Computed values

SrSn$_{2}$Te$_{3}$ in #12 by PBEsol (remark: doubtful: the cells may differ in a second way, such as a distortion that only some of them made, so their differences needn't come from the stated change) -> direction-averaged optical dielectric constant 22.96
Ba$_{2}$Sr$_{4}$Se$_{3}$Te$_{3}$ in #12 by PBEsol -> formation energy per atom -1.9 eV atom⁻¹